Calculated properties

| Formula | System | Functional | Remark | Result |
|---|---|---|---|---|
| isolated neutral Cr–Pd atom pair | lowest-lying state found, unrestricted orbitals | scalar-relativistic LDA | unlike r2SCAN's | net number of unpaired spins (1.4 Å apart) 2 |
| gaseous AsH2(OtBu) | name: (tert-butoxy)arsine | ωB97M-V//ωB97X-D3(BJ) | the ion is at best metastable | As 4p share of the extra electron's orbital in the relaxed anion 67 %; O 2p share of the extra electron's orbital in the relaxed anion 21 %; share of the extra electron's orbital in the relaxed anion that lies outside the free atoms' occupied shells 5 %; root-mean-square radius of the extra electron's orbital in the relaxed anion 2.2 Å |
| diffusion of the Ni self-interstitial along the Σ7 (321)[-111] symmetric tilt grain boundary in CsCl-type NiAl | - | PBEsol | not checked against measurements; may depend on the cell's width | migration barrier (along [1-45]) 1.38 eV; migration barrier in the easiest direction minus the bulk's 0.37 eV; migration barrier in the easiest direction minus the bulk's, plus the segregation energy -2.84 eV |
| amorphous SiO2 surface with an OH density of 4.1 nm⁻² | tetrakis(dimethylamido)hafnium adsorbed on a full inhibitor layer of tris(dimethylamino)(methyl)silane (bound by SiMe(NMe2)3 + H* → SiC5H15N2* + C2H7N; 1.4 per nm²), less one molecule per cell,, lateral cell area 1.45 nm², under 10 Pa of gas | transition-state theory on HSE06-D3(BJ)//r2SCAN+rVV10 | not checked against measurements; one patch of a glass that a learned potential made; the slab has a lower form; with estimated vibrations | log10 of the equilibrium fractional coverage by the intact molecule, ignoring reactions (250 °C) -3.3 |
| gas-phase dissociative ionization e⁻ + Si(vinyl)3 → Si(vinyl)2 + C2H3⁺ + 2 e⁻ | - | PBE0-D3(BJ)//ωB97X-D3(BJ) | not checked against measurements | thermochemical threshold energy at 0 K 11.83 eV |
| H/Ge(100)-(2×1) at 1 ML coverage (one H on each dimerized Ge) | band of the N-C stretch of CH3 bonded to N (mixed with the skeletal bend at Hf bonded to Ge and three N; N-C stretch of CH2 bonded to C and N; the higher in wavenumber of 2 such; one mode per cell) at the reacting site after the step Ge-H* + Hf(NEtMe)4 → Ge-Hf(NEtMe)3* + HNEtMe, 1.3 nm² supercell | PBEsol | the product may have lower forms | harmonic wavenumber 1139 cm-1 |
| ligand-elimination step Mo(CH2CHCH2)* + H* → Mo* + CH3CHCH2* on Mo(321) | - | RPBE//rev-vdW-DF2 | this method puts whole depositions too far uphill | reaction energy (each species adsorbed separately) 0.72 eV |
| clean (110) facet of W | reaction HfCp(NMe2)3 → Hf(C5H5)(NMe2)2* + NMe2* (HfCp(NMe2)3 = (cyclopentadienyl)tris(dimethylamido)hafnium) at a full inhibitor layer of HCOOH (bound by HCOOH → CHO2* + ½ H2; 7.4 per nm²), lateral cell area 1.48 nm², under 10 Pa of gas | transition-state theory on rev-vdW-DF2//r2SCAN+rVV10 | not checked against measurements; from a constrained structure, not a true saddle; the final products' energy is unknown; the inhibitors move aside, over an unknown barrier; with estimated vibrations | log10 of the net rate per site in s⁻¹, ignoring competing reactions (150 °C) -55.8; log10 of the net rate per site in s⁻¹, ignoring competing reactions (250 °C) -46.5; log10 of the net rate per site in s⁻¹, ignoring competing reactions (350 °C) -40.1 |